wurtzite gallium nitride, nearest-neighbor N<sub>i</sub>–H<sub>i</sub> pair, charge +1, spin 1/2, about C1 symmetry, nucleus: Ga with 4 N at 1.90 to 1.94 Å, 1.92 Å from the atom with the most spin by r2SCAN on HSE06 geometries -> ⁶⁹Ga quadrupolar coupling constant C<sub>Q</sub> 23.7 MHz, spin density integrated over the atom's Voronoi cell -0.005 electrons
β-gallium oxide in C2/m, #12, N<sub>i</sub>, charge 0, spin 1/2, about C1 symmetry, nucleus: Ga with 3 O at 1.82 to 1.84 Å and 1 N at 1.89 Å, 1.89 Å from the atom with the most spin by HSE06 -> ⁶⁹Ga quadrupolar coupling constant C<sub>Q</sub> -21.2 MHz, asymmetry parameter η 0.56, spin density integrated over the atom's Voronoi cell 0.006 electrons, spin-up minus spin-down s occupation in the atom's PAW sphere -0.004 electrons, p-orbital spin population in the atom's PAW sphere -0.003 electrons, d contribution to the site's PAW-sphere spin magnetisation 0.008 electrons
InGaZnO4 in P2/m, Tc on Ga's site, Ga and Zn ordered in rows, charge +2, spin 1, about Cs symmetry, nucleus: Ga with 4 O at 1.85 to 1.90 Å, 3.26 Å from the atom with the most spin by HSE06 -> ⁶⁹Ga quadrupolar coupling constant C<sub>Q</sub> 9.54 MHz, asymmetry parameter η 0.85, spin density integrated over the atom's Voronoi cell 0.006 electrons, spin-up minus spin-down s occupation in the atom's PAW sphere 0.003 electrons, p-orbital spin population in the atom's PAW sphere 0.003 electrons